DFT results

When Ti2NiPtAl10 (I4/mmm, No. 139) is calculated with MS-PBEl (remark: doubtful: it includes the strain energy of another functional's geometry), the formation energy referenced to the P4/mmm phases of TiNiAl5 and TiPtAl5 is 1.759 meV per atom.